DFT results

- Y₂Cu₂O₅ (space group C2/m): PBEsol+DMFT largest screened d-shell local moment in the paramagnetic phase 0.566 μB, largest instantaneous d-shell magnetic moment 0.873 μB, quasiparticle mass enhancement 1/Z 5.986
- TiTaMo₂ (space group P4mm), neutral Ti(Mo) (8-fold site), cell size N_atoms = 32: PBEsol+DMFT largest screened d-shell local moment in the paramagnetic phase 0.188 μB, largest instantaneous d-shell magnetic moment 1.765 μB